First-principles data

Formula & Space group & Case & Method & Remark & Result \\
\hline
Sc₃InAl₂N₆ & P3m1 & neutral scandium-site vacancy (site 3 of 3), calculated in a cell of 48 atoms & DFT-PBEsol & doubtful & M_tot per cell 0.941 μ_B \\
HfTiO₄ (hafnium titanate) & Cm & nitrogen-for-oxygen substitution (next to 1 Hf and 2 Ti), 4.17% N substitution & vdW-DF2 & - & M_tot per cell 1 μ_B; maximum atom-resolved spin moment 0.715 μ_B \\
InGaAl₂O₆ & R3 & neutral gallium-site vacancy, calculated in a cell of 40 atoms & DFT-PBEsol & - & M_tot per cell 3 μ_B; maximum atom-resolved spin moment 0.364 μ_B \\
MgCdS₂ & P3m1 & phosphorus-for-sulfur substitution (next to 1 Cd and 3 Mg), on 1 of 18 sublattice sites & SCAN & - & M_tot per cell 1 μ_B; maximum atom-resolved spin moment 0.284 μ_B \\